Computed values

the reaction W(CO)* → W* + CO* on W(110) / rev-vdW-DF2 / W-C distance in the transition state (breaking bond): 2.79 Å / magnitude of the transition state's imaginary frequency (rigid slab): 54 cm-1 / net Bader charge on the adsorbate in the transition state: -0.58 e / zero-point correction to the forward barrier: 0.00 eV